First-principles data

Calculations on Sr3InAlSi2 (Imm2, orthorhombic) with PET-MAD-S 1.6 (machine-learned potential) (remark: without LO-TO splitting) yield a highest-frequency Γ mode without LO–TO splitting of 362 cm^-1. Calculations on Pd3Au4 (Immm, orthorhombic) with MACE-MPA-0 (machine-learned potential) (remark: without LO-TO splitting) yield a highest-frequency Γ mode without LO–TO splitting of 159 cm^-1. With DFT (PBEsol), we obtain for BaPdGe2 (R-3m, rhombohedral) (remark: without LO-TO splitting) a highest-frequency Γ mode without LO–TO splitting of 187 cm^-1. Calculations on Nb5Sn (Cmmm, orthorhombic) with MACE-MPA-0 (machine-learned potential) (remark: without LO-TO splitting) yield a highest-frequency Γ mode without LO–TO splitting of 214 cm^-1. With DFT (PBEsol), we obtain for Rb2TiF5 (Immm) (remark: without LO-TO splitting) a highest-frequency Γ mode without LO–TO splitting of 494 cm^-1. Calculations on ordered Hg0.75Zn0.25Te (I-42m, tetragonal) with SevenNet-0 (machine-learned potential) (remark: without LO-TO splitting) yield a highest-frequency Γ mode without LO–TO splitting of 147 cm^-1. Calculations on Hg2SiTe4 (I-42m, tetragonal) with PET-MAD-S 1.6 (machine-learned potential) (remark: without LO-TO splitting) yield a highest-frequency Γ mode without LO–TO splitting of 344 cm^-1. With DFT (PBEsol), we obtain for MnFe3Co3 (R3m, rhombohedral) (remark: without LO-TO splitting) a highest-frequency Γ mode without LO–TO splitting of 281 cm^-1.